Within PBE, Ba2FeO6Ta [P4/mmm] (biaxially strained by -1.5% in the (001) plane) (remark: not the ground state; doubtful) is found to have a strain energy of 6.083 meV per atom.